HSE06 hybrid DFT gives a Si vacancy paired with an O dopant on a C site in 3C-SiC (F-43m, #216) (3C polytype, charge 0, spin 1, about C3v symmetry, nucleus: C with 4 Si at 1.88 to 1.91 Å, 2.98 Å from the atom with the most spin, mean of 3 alike) an isotropic ¹³C hyperfine coupling constant of 5.49 MHz, a dipolar ¹³C hyperfine coupling constant T (A∥ = a_iso + 2T) of 1.39 MHz, a site spin magnetisation (Voronoi-cell integration) of 0.024 electrons, a spin-up minus spin-down s occupation in the atom's PAW sphere of 0.002 electrons and a p-orbital spin population in the atom's PAW sphere of 0.013 electrons.